Computed values

Ge(100)-(2×1):H, one H per surface dimer atom, reaction Ge-H* + SiH2(NEt2)2 → Ge-SiH2(NEt2)* + HNEt2 (ligand exchange on a hydrogen-ended surface), in-plane supercell area 1.28 nm² by HSE06-D3(BJ)//r2SCAN+rVV10 (remark: not checked against measurements) → reactant adsorption energy (negative if bound) -0.79 eV, reaction energy from separated reactants to separated products -0.32 eV, E<sub>rxn</sub> with the gaseous product still adsorbed, relative to the separated reactants -0.63 eV, energy cost of desorbing the gaseous product from the surface 0.31 eV
non-crystalline SiO<sub>2</sub> bearing 4.1 fluorine atoms per nm², etch step (*O)2SiF2 + H(g) → (*O)SiF2• + *OH (H• breaking the Si-O back bond, from the O side), Si–F = 1.56/1.58 Å and Si–O = 1.60/1.61 Å for one Si of the site before scission of its 1.61 Å bond, 1.45 nm² supercell by RPBE//r2SCAN+rVV10 (remark: not checked against measurements; one patch of a glass that a learned potential made; one site of one small amorphous model; the surface is metastable, as it has a lower form) → E<sub>ads</sub> of the reactant (negative if bound) 0.03 eV
β-Si<sub>3</sub>N<sub>4</sub>(10-10) slab capped with 4.5 NH<sub>2</sub>/nm² and 4.5 NH/nm², etch step (*N)2Si(OH)2 + H2O(g) → (*N)Si(OH)3 + *NH (H2O breaking the Si-N back bond; once the site has reacted with 1 H2O), A<sub>cell</sub> = 1.32 nm² by HSE06-D3(BJ)//r2SCAN+rVV10 (remark: not checked against measurements) → E<sub>ads</sub> of the reactant (negative if bound) -0.62 eV, relative energy of the product (separated reactants = 0) -0.18 eV, ΔE<sub>rxn</sub> (separated reactants → product, best site found) -0.45 eV
Si(100)-(2×1), with one Cl on each dimer atom, etch step (*Si)2(*SiCl)SiCl + CF3(g) → (*Si)(*SiCl)SiCl(CF3) + *Si• (CF3• breaking the Si-Si back bond), 1.18 nm² cell by r2SCAN+rVV10 (remark: not checked against measurements) → E<sub>ads</sub> of the reactant (negative if bound) -0.15 eV, relative energy of the product (separated reactants = 0) -0.11 eV